Calculated properties

FeCo2Ni (space group P4/mmm) by EAM (force field) → volume 11 Å³/atom